Calculated properties

With DFT (PBEsol), we obtain for the (11-20) surface of Sc4InSnC2 [P-6m2] (8.3 Å film) a work function of 3.09 eV.